First-principles data

With DFT (r2SCAN), we obtain for the (100) face of NiPdPtFe [I4̄m2] (3.8 Å thick film) a magnetic moment of 1.24 μB per atom.

Calculations on Mn₂CrC [Cmcm] with DFT (PBEsol) (remark: without LO-TO splitting) yield a highest-frequency Γ mode without LO–TO splitting of 696 cm⁻¹.

Calculations on TiS [I4₁md] with DFT (r2SCAN) yield a unit-cell edge length a of 3.229 angstrom, a unit cell dimension c of 11.36 angstrom, a density ρ of 4.481 g/cm^3, an avg. NN distance rNN of 2.475 angstrom and a shortest interatomic contact of 2.475 angstrom. Experimentally, TiS (P63/mmc) has a density of 4.46 g/cm³.

Calculations on MnFePtAl3 [I4/mmm] with DFT (r2SCAN) (remark: doubtful) yield an enthalpy of formation of -0.48 eV atom⁻¹.

With hybrid DFT (HSE06), we obtain for ordered Ba₂Zn₀.₅Cd₀.₅AsSb [Cm] an optical transition energy (median) of 3.353 eV.

Calculations on the (110) surface of Ca4Mg [P-421c] (19.9 Å film) with DFT (r2SCAN) yield a DOS near EF (about ±0.2 eV) of 1.054 states/eV per atom.

With DFT (r2SCAN), we obtain for Cu4Zn2SiGeS4Te4 [Amm2] a Si–neighbour distance averaged over the 4 closest atoms of 2.354 angstrom.

Calculations on YTaN2O [Pmc21] with DFT (r2SCAN) yield a unit-cell edge length a of 7.862 angstrom, a cell length b of 5.502 angstrom and a unit cell dimension c of 5.695 angstrom.

Calculations on Pb substituting for Sr in SrWO4 [C2/c] (1 in 4) with DFT (r2SCAN) yield a substitutional energy of 4.82 eV.

Calculations on a neutral Zr vacancy (13-fold site) in Zr4Co7Ge3Si3 [R3m] (34-atom cell, from the pure elements) with BEEF-vdW (remark: doubtful: it includes the strain energy of another functional's geometry) yield a defect formation energy of 3.60 eV.

Calculations on K2UO4 [I4/mmm] with HSEsol yield a calculated lowest direct bandgap of 4.137 eV.

With DFT-LDA, we obtain for a Te substitutional on Br (Te_{Br}) (next to 2 Ca and 1 Mn) in a sheet of MnCa₂Br₆ (substitution level 1/18) an E_vac − E_CBM of 6.03 eV.

Calculations on a neutral O vacancy (site 1 of 2) in NaMgSO4F [C2/c] (32-atom cell) with DFT (r2SCAN) yield an average outward displacement of the defect's nearest neighbors of -0.020 angstrom and a maximum host-atom displacement Δr_max of 0.263 angstrom.

Calculations on the (100) face of Ga₂Zn₂Sc [I4/mmm] (7.8 Å thick film) with DFT-LDA (remark: doubtful) yield a DOS near EF (about ±0.2 eV) of 0.675 states/eV per atom.

With SevenNet-0 (machine-learned potential), we obtain for a neutral vacant Ag site (Va_{Ag}) (site 5 of 5) in SnInAg₁₄ [P4/mmm] (vs. pure elements, 32 atoms/cell) a defect formation energy of 0.49 eV.

With optB88-vdW, we obtain for the (100) surface of CaPt2AlSi [P4/nmm] (8.3 Å film) (remark: doubtful: it includes the strain energy of another functional's geometry) a surface energy of 1.27 J/m^2.